DFT results

amorphous InGaZnO4 with a low mass density of 5.24 g cm⁻³, H atom (of a hydroxyl; nearest O at 0.969 and 2.28 Å; its O has In at 2.22 Å (which has 5 O), In at 2.25 Å (6 O), In at 2.30 Å (5 O)) at interstitial H (charge +1; as a hydroxyl; nearest metals In at 2.6 Å, In at 2.7 Å, In at 2.7 Å, Zn at 2.7 Å and Zn at 3.6 Å)
functional: r²SCAN
remark: such values missed their lab check, which had only other elements; a learned potential made the glass
²H NMR quadrupolar coupling parameter C_Q: 0.293 MHz
quadrupolar asymmetry parameter η_Q: 0.04